DFT results

Rh(001) on KCl(001) (rock salt structure) | r²SCAN+rVV10 (remark: this method failed a lab check: a work of adhesion's change between two substrates) | work of interfacial separation per unit area 0.590 J m-2 | Wad (capped at 2γ_metal) 0.594 J m-2 | θc 144 deg
RuO2 (100)/Nb3Au (110) | r²SCAN+rVV10 | interface separation energy 5.47 J m-2 | shortest distance across the interface 2.01 angstrom | contact potential difference Φ(film) − Φ(substrate) 1.67 eV